DFT (r2SCAN) run on rhombohedral O₃TiV [R3c, No. 161] finished: magnetization M = 0.0 Bohr magnetons per atom
rev-vdW-DF2 run on SbTe [R-3m] finished: magnetization M = 0.0 Bohr magnetons per atom